Computed values

α-Al2O3 (0001) (hydroxylated, bridging OH: 15.3 nm⁻²), intact adsorbed benzotriazole, surface concentration Γ = 0.73 nm⁻² | r2SCAN on r2SCAN+rVV10 geometries | ΔE_vac relative to the adsorbate-free surface 0.35 eV
hydroxylated monoclinic ZrO2(-111), with 4.5 bridging OH per nm², intact adsorbed CHF3, coverage 0.75 per nm² | r2SCAN on r2SCAN+rVV10 geometries | ΔE_vac relative to the adsorbate-free surface 0.03 eV
hydroxylated m-HfO2(-111) with terminal and bridging OH coverages of 2.3 and 2.3 nm⁻², intact adsorbed AlMeCl2, surface concentration Γ = 0.76 nm⁻² | r2SCAN on r2SCAN+rVV10 geometries (remark: a bond of the surface opens) | ΔE_vac relative to the adsorbate-free surface 0.42 eV
NH2/NH-terminated β-Si3N4(0001) with 6.0 NH2 nm⁻² and 6.0 NH nm⁻², adsorbed product of the step N-SiH2Cl* + N2H4 → N-SiH2(NHNH2)* + HCl (earlier: SiH2Cl2 binds at N-H and loses Cl as HCl), surface concentration Γ = 0.67 nm⁻² | r2SCAN on r2SCAN+rVV10 geometries (remark: the product may have lower forms) | ΔE_vac relative to the adsorbate-free surface 0.33 eV